DFT results

Q: What does r²SCAN with semicore states give for an O atom (bonded to 3 In and 1 Ga at 1.83 to 2.48 Å) in amorphous InGaZnO4 of low density (5.53 g/cm³) (defect-free, quenched sample 8) (remark: such values missed their lab check; a learned potential made the glass)?
A: The ¹⁷O quadrupolar coupling constant C_Q is -2.59 MHz.